Calculated properties

At the r2SCAN level, Ru on the Ni site at the (011) twin boundary in MnP-type NiSi (most stable site, one solute atom per 0.66 nm²) shows a r_min(Ru–Si) measured from the solute of 2.28 Å, a r_min(Ru–Ni) measured from the solute of 2.70 Å, a Bader charge of solute Ru of -1.10 e and a Voronoi volume of the Ru solute of 12.1 Å^3.